DFT results

At the r²SCAN level, Ca<sub>6</sub>Pd<sub>5</sub>In [Immm] shows a lightness (L*) of 85, an a* (CIELAB colour) of -1, a CIELAB yellow-blue coordinate b* of 13 and a metric chroma C*<sub>ab</sub> of 13.
At the r²SCAN level, PtCu<sub>5</sub> [Cm] shows a lightness (L*) of 85, an a* (CIELAB colour) of -1, a CIELAB yellow-blue coordinate b* of 6 and a metric chroma C*<sub>ab</sub> of 6.